non-crystalline SiO2 with F, in reconstructed form, one impact of a neutral 5 eV O atom, 0° incidence (along the normal), aimed 0.1 Å from the top Si atom, passing an F 0.8 Å above the top at 0.89 Å and an Si 0.4 Å below the top at 0.10 Å, slab temperature 0 K / r²SCAN molecular dynamics (remark: one trajectory, not a mean; a learned potential made the glass) / maximum depth d_max of O below the topmost host atom (negative above it) -0.08 Å / projectile–F distance of closest approach 1.60 Å / projectile–O distance of closest approach 1.32 Å / projectile–Si distance of closest approach 1.52 Å